Simulation summary

- 4H-SiC (P63mc), phosphorus-for-carbon substitution neighboring a vanadium-for-silicon substitution, 4H polytype, charge 0, spin 1, on the quasi-cubic site of C and the quasi-cubic site of Si, about C3v symmetry, nucleus: Si with 4 C at 1.84 to 1.93 Å, 2.69 Å from the atom with the most spin, mean of 3 alike: DD-PBE0 on HSE06 geometries atomic spin population (Voronoi partitioning) 0.021 electrons
- beta-Ga2O3 (C2/m), (V_Ga–H_i) defect complex, 4-fold O-coordinated Ga site, mean distance 1.84 Å, total magnetic moment 1 μB for q = -1 and 0 μB for q = -2, metastable configuration for q = -1: HISS (remark: such values missed their lab check) vertical luminescence energy for conduction-band electron capture, initial defect charge -1 1.70 eV, Franck-Condon photoionization energy for electron release from charge -2 4.67 eV